DFT results

formula	symmetry	system	functional	¹¹⁹Sn IS range over all sites [mm/s]	peak separation of the ¹¹⁹Sn quadrupole doublet [mm/s]
SnMgO₂F₂	Pmma	element: Sn	r²SCAN	0.01	0.91